Simulation summary

Calculations on the aqueous cleavage of the Si-Ge bond of SiH2(GeH3)-GeH3 (a cluster model of SiGe) by F⁻ (6 further explicit waters, etchant at 1 mol/L, associative path) with ωB97M-V/SMD//B3LYP-D4 (remark: this method missed its lab check) yield an Eel(reactant complex) − Eel(separated reactants) of -27.5 kJ mol⁻¹, an electronic energy of the first transition state (Si-F bond formation) relative to the separated reactants of -5.9 kJ mol⁻¹, an Eel(INT1, adduct) − Eel(separated reactants) of -11.6 kJ mol⁻¹, an electronic energy of the second intermediate (bond cleaved, new group on the central atom) relative to the separated reactants of 17.4 kJ mol⁻¹, a third-intermediate electronic energy relative to separated reactants, after bond scission with a new group on the centre of 10.0 kJ mol⁻¹ and an Eel(TS4, H transfer) − Eel(separated reactants) of 38.2 kJ mol⁻¹.